Calculated properties

trigonal V3SnSe8 (P-3m1, #164) by r2SCAN+D3(BJ) -> formation energy from the elements -0.66 eV/atom
monoclinic Pd7InSb2As2 (C2/m, #12) by r2SCAN -> formation energy from the elements -0.41 eV/atom
CaPtGeSi2 (I4mm) by HSE06 (remark: doubtful: it includes the strain energy of another functional's geometry) -> formation energy from the elements -0.65 eV/atom
tetragonal Zr3SnO8 (I-42m, #121) by RPA@r2SCAN -> formation energy from the elements -3.20 eV/atom
rhombohedral InBi2Te4 (R-3m, #166) by vdW-DF-cx (remark: doubtful: it includes the strain energy of another functional's geometry) -> formation energy from the elements -0.24 eV/atom
Sc4PtNi2Au (R-3m) by HSE06 (remark: doubtful: it includes the strain energy of another functional's geometry) -> formation energy from the elements -0.81 eV/atom
trigonal TaW4Mo (P-3m1, #164) by WC (remark: doubtful: it includes the strain energy of another functional's geometry) -> formation energy from the elements -0.08 eV/atom
orthorhombic RuNi3Ge2 (Pmc21, #26) by r2SCAN -> formation energy from the elements -0.26 eV/atom
BaGa2Te4 (Cccm) by PBEsol -> formation energy from the elements -0.76 eV/atom
hexagonal K2HfH6 (P-62m, #189) by r2SCAN -> formation energy from the elements -0.43 eV/atom
cubic Cu4Cd3SnBi4 (P-43m, #215) by MS-PBEl -> formation energy from the elements 0.06 eV/atom
tetragonal ScMnGe (I4/mmm, #139) by PET-OMat-S (machine-learned potential) -> formation energy from the elements -0.57 eV/atom